Computed values

According to r2SCAN+rVV10//rev-vdW-DF2, the reaction CHCHCH* → CHCHC* + H* on Si-terminated tetragonal WSi2(112) (remark: the same calculation in rev-vdW-DF2 missed its lab check) has a reaction barrier measured from the adsorbed reactant of 0.90 eV.
According to r2SCAN, InAs (F-43m) with Ge replacing 3.12% of the As atoms (5.6×10²⁰ cm⁻³) (neutral dopants in a periodic supercell, lattice constants fixed at the undoped r2SCAN+rVV10 values, without SOC) (remark: the same calculation in HSE06 missed its lab check) has a doping-induced increase in optical bandgap of 0.351 eV, an optical effective mass of the valence-band holes of 0.469 m0 and an unscreened plasma frequency of 1.28 eV.
At the scalar-relativistic r2SCAN level, the P–Cd pair (neutral atoms, isolated) (lowest electronic state found, relative to the separated-atom limit) (remark: not checked against measurements) shows a potential energy of interaction with the atoms 2 Å apart of 0.988 eV, a potential energy of interaction with the atoms 2.2 Å apart of 0.143 eV, a potential energy of interaction with the atoms 2.4 Å apart of -0.332 eV and a potential energy of interaction with the atoms 2.6 Å apart of -0.444 eV.
At the r2SCAN level, amorphous In2O3 with an O vacancy (remark: a learned potential made the glass; probably too shallow; leaves out levels buried in the valence band; some of its traps are shallow in r2SCAN, and may ionise in a larger cell) shows an inter-site standard deviation of the occupied defect-state Kohn-Sham eigenvalue, charge 0 of 0.24 eV.